interstitial O in a stack of monoclinic HfO₂(010) between TiN(001) electrodes with 7.5 extra O per nm², in the electrode's outer plane at interface 2, 9.4×10¹³ per cm² by LAK (remark: one site in one model; the defect moves or rebonds away from this site; includes a wider rearrangement of the stack; only its sign was checked against measurements) → ΔΦB,n (> 0 when the effective work function increases) -0.01 eV